DFT results

A Zn atom (bonded to 4 O; 2.98 Å from the defect) at an O vacancy with one H 3.5 Å away (charge -1; as H on metal; the missing O was bonded to 1 In and 3 Zn; the metals nearest to the vacant site are In at 1.6 Å, Zn at 1.9 Å, Zn at 2.6 Å, Zn at 2.6 Å and Zn at 3.0 Å) in amorphous In-Zn oxide (In:Zn = 1:5) was studied in HSE06 on r2SCAN geometries (remark: such values missed their lab check; a learned potential made the glass; metals trap two of the electrons, and in HSE06 such forms are almost never as stable as charge +1; includes a lasting rearrangement of the glass), where its quadrupole coupling C_Q of ⁶⁷Zn equals -23.6 MHz.
A Zn atom (with a share of the trapped electrons; neighbours O at 1.99, 2.00 and 2.11 Å; nearest metal Ga at 2.37 Å; 1.74 Å from the defect) at an O vacancy holding one H (charge -1; as H on metal; the missing O was bonded to 2 Ga and 1 Zn; nearest metals Ga at 1.6 Å, Zn at 1.7 Å, Ga at 1.9 Å, Ga at 2.9 Å and Zn at 3.4 Å) in amorphous indium gallium zinc oxide with an atomic ratio of In:Ga:Zn = 1:3:2 was studied in HSE06 on r2SCAN geometries (remark: such values missed their lab check; a learned potential made the glass; it may ionize in a larger cell; metals trap two of the electrons, and in HSE06 such forms are almost never as stable as charge +1), where its quadrupole coupling C_Q of ⁶⁷Zn equals 14.0 MHz and its field-gradient asymmetry η equals 0.68.
A Zn atom (bonded to 4 O; 3.91 Å from the defect) at interstitial H (charge -1; as H on metal; nearest metals Ga at 1.6 Å, Ga at 2.0 Å, Ga at 2.5 Å, Ga at 3.1 Å and Zn at 3.4 Å) in amorphous gallium-zinc oxide (2:1 Ga:Zn) was studied in DFT (r2SCAN) (remark: such values missed their lab check; a learned potential made the glass; usually not the lowest form at this charge), where its quadrupole coupling C_Q of ⁶⁷Zn equals 18.4 MHz and its field-gradient asymmetry η equals 0.86.
A Zn atom (bonded to 4 O; 3.55 Å from the defect) at an O vacancy holding one H (charge +1; as H on metal; the missing O was bonded to 4 Zn; nearest metals Zn at 1.8 Å, Zn at 2.1 Å, Zn at 2.7 Å, Zn at 2.8 Å and Ga at 3.5 Å) in amorphous indium gallium zinc oxide with an atomic ratio of In:Ga:Zn = 1:3:6 was studied in HSE06 on r2SCAN geometries (remark: such values missed their lab check; a learned potential made the glass), where its quadrupole coupling C_Q of ⁶⁷Zn equals 17.8 MHz.
Within HSE06 on r2SCAN geometries, a Zn atom (bonded to 5 O; 3.54 Å from the defect) at an O vacancy holding one H (charge -1; as H on metal; the missing O was bonded to 1 Ga and 2 Zn; nearest metals Zn at 1.3 Å, Zn at 2.0 Å, Ga at 2.7 Å, Ga at 3.2 Å and Ga at 3.4 Å) in amorphous Ga-Zn oxide (Ga:Zn = 1:2) (remark: such values missed their lab check; a learned potential made the glass; metals trap two of the electrons, and in HSE06 such forms are almost never as stable as charge +1) is found to have a quadrupole coupling C_Q of ⁶⁷Zn of -21.0 MHz.
A Zn atom (bonded to 4 O; 3.30 Å from the defect) at an O vacancy with one H 3.4 Å away (charge -1; as H on metal; the missing O was bonded to 2 Ga and 2 Zn; the metals nearest to the vacant site are Zn at 1.3 Å, Zn at 1.6 Å, Ga at 2.3 Å, In at 2.8 Å and Ga at 3.2 Å) in InGaZnO₄ (amorphous, quench rate = 3 K/ps) was studied in LAK on r2SCAN geometries (remark: such values missed their lab check; a learned potential made the glass; it may ionize in a larger cell; metals trap two of the electrons, and in HSE06 such forms are almost never as stable as charge +1), where its quadrupole coupling C_Q of ⁶⁷Zn equals -14.6 MHz.
A Zn atom (bonded to 5 O at 2.01 to 2.19 Å) in amorphous indium gallium zinc oxide with an atomic ratio of In:Ga:Zn = 2:3:1 (pristine, quenched model 3) was studied in HSE06 on r2SCAN geometries (remark: such values missed their lab check; a learned potential made the glass), where its quadrupole coupling C_Q of ⁶⁷Zn equals -9.4 MHz.
A Zn atom (bonded to 4 O; 2.22 Å from the defect) at interstitial H (charge -1; as a hydroxyl; nearest metals Zn at 2.2 Å, Zn at 2.3 Å, Zn at 2.4 Å, Zn at 2.5 Å and Zn at 2.8 Å) in amorphous gallium-zinc oxide (1:1 Ga:Zn) was studied in DFT (r2SCAN) (remark: such values missed their lab check; a learned potential made the glass; metals trap two of the electrons; includes a lasting rearrangement of the glass; the sign means little, as η is near 1), where its quadrupole coupling C_Q of ⁶⁷Zn equals 17.4 MHz and its field-gradient asymmetry η equals 0.90.
Within LAK on r2SCAN geometries, a Zn atom (bonded to 5 O; to 4 O without the defect; 2.64 Å from the defect) at interstitial H (charge -1; as a hydroxyl; nearest metals Ga at 2.5 Å, Zn at 2.6 Å, Zn at 2.6 Å, Zn at 2.9 Å and Ga at 2.9 Å) in amorphous indium gallium zinc oxide with an atomic ratio of In:Ga:Zn = 1:1:4 (remark: such values missed their lab check; a learned potential made the glass; it may ionize in a larger cell; metals trap two of the electrons, and in HSE06 such forms are almost never as stable as charge +1; the sign means little, as η is near 1) is found to have a quadrupole coupling C_Q of ⁶⁷Zn of 19.8 MHz.
Within LAK on r2SCAN geometries, a Zn atom (bonded to 4 O; 3.38 Å from the defect) at an O vacancy holding one H (charge +1; as H on metal; the missing O was bonded to 4 Zn; nearest metals Zn at 1.8 Å, Zn at 1.8 Å, Zn at 2.0 Å, Zn at 2.4 Å and Zn at 3.1 Å) in amorphous indium-zinc oxide (1:2 In:Zn) (remark: such values missed their lab check; a learned potential made the glass) is found to have a quadrupole coupling C_Q of ⁶⁷Zn of -6.1 MHz.
A Zn atom (bonded to 4 O; 3.21 Å from the defect) at an O vacancy holding one H (charge -1; as H on metal; the missing O was bonded to 2 In, 1 Ga and 1 Zn; nearest metals In at 1.8 Å, In at 2.2 Å, Ga at 2.4 Å, Zn at 2.8 Å and Zn at 3.4 Å) in amorphous indium gallium zinc oxide with an atomic ratio of In:Ga:Zn = 2:1:3 was studied in LAK on r2SCAN geometries (remark: such values missed their lab check; a learned potential made the glass; it may ionize in a larger cell; metals trap two of the electrons, and in HSE06 such forms are almost never as stable as charge +1; includes a lasting rearrangement of the glass), where its quadrupole coupling C_Q of ⁶⁷Zn equals 25.0 MHz.
Within LAK on r2SCAN geometries, a Zn atom (bonded to 4 O; 3.61 Å from the defect) at an O vacancy holding two H (charge +2; as one H on metal and a hydroxyl; the missing O was bonded to 1 Ga and 3 Zn; nearest metals Ga at 1.7 Å, Zn at 2.1 Å, Zn at 2.1 Å, Zn at 2.3 Å and Zn at 3.4 Å) in amorphous gallium-zinc oxide (1:5 Ga:Zn) (remark: such values missed their lab check; a learned potential made the glass) is found to have a quadrupole coupling C_Q of ⁶⁷Zn of 25.0 MHz.
A Zn atom (bonded to 4 O; 3.45 Å from the defect) at interstitial H (charge -1; as a hydroxyl; nearest metals In at 2.2 Å, Zn at 2.3 Å, Zn at 2.3 Å, Zn at 2.5 Å and Zn at 2.8 Å) in amorphous indium-zinc oxide (1:1 In:Zn) was studied in HSE06 on r2SCAN geometries (remark: such values missed their lab check; a learned potential made the glass; it may ionize in a larger cell; metals trap two of the electrons, and in HSE06 such forms are almost never as stable as charge +1), where its quadrupole coupling C_Q of ⁶⁷Zn equals 20.6 MHz.
Within LAK on r2SCAN geometries, a Zn atom (bonded to 4 O; 3.19 Å from the defect) (the higher in coupling of 2 such) at interstitial H (charge -1; as a hydroxyl; nearest metals Zn at 2.4 Å, Zn at 2.7 Å, Zn at 2.7 Å, In at 2.8 Å and In at 2.9 Å) in amorphous In-Zn oxide (In:Zn = 1:3) (remark: such values missed their lab check; a learned potential made the glass; it may ionize in a larger cell; metals trap two of the electrons, and in HSE06 such forms are almost never as stable as charge +1; includes a lasting rearrangement of the glass) is found to have a quadrupole coupling C_Q of ⁶⁷Zn of 15.8 MHz.
Within HSE06 on r2SCAN geometries, a Zn atom (bonded to 5 O; 4.00 Å from the defect) at an O vacancy holding one H (charge -1; as H on metal; the missing O was bonded to 1 In, 1 Ga and 1 Zn; nearest metals Ga at 1.8 Å, Zn at 1.9 Å, Zn at 2.5 Å, In at 2.7 Å and Ga at 3.6 Å) in amorphous indium gallium zinc oxide with an atomic ratio of In:Ga:Zn = 2:1:2 (remark: such values missed their lab check; a learned potential made the glass; it may ionize in a larger cell; metals trap two of the electrons, and in HSE06 such forms are almost never as stable as charge +1) is found to have a quadrupole coupling C_Q of ⁶⁷Zn of 17.0 MHz.
Within DFT (r2SCAN), a Zn atom (bonded to 4 O; 3.78 Å from the defect) at an O vacancy (charge +2; the missing O was bonded to 2 In and 1 Ga; nearest metals Ga at 2.3 Å, In at 2.5 Å, In at 2.6 Å, Zn at 2.9 Å and In at 3.1 Å) in amorphous indium gallium zinc oxide with an atomic ratio of In:Ga:Zn = 3:2:1 (remark: such values missed their lab check; a learned potential made the glass; the sign means little, as η is near 1) is found to have a quadrupole coupling C_Q of ⁶⁷Zn of -20.3 MHz and a field-gradient asymmetry η of 0.92.